* Al4 Ga2 Pd1 Y1 (No. 123), neutral palladium-site vacancy, 32 atoms per supercell: r2SCAN meta-GGA mean outward shift of the defect site's first shell of neighbours -0.087 Å, largest shift of a host atom 0.087 Å
* Pd1 Pt3 W2 (No. 25), neutral interstitial oxygen atom, 36 atoms per supercell: HISS density of states within about 0.4 eV of the Fermi level 0.385 states/eV per atom
* I1 O1 Rb3 (No. 194), neutral rubidium-site vacancy, 30-atom host supercell, chemical potentials taken from the elemental phases: MACE-MPA-0 (machine-learned potential) formation energy 1.14 eV
* Ba2Ga3Si (P-6m2), Cu substituting for Si, 1 in 4: HSE06 hybrid DFT substitution energy 0.60 eV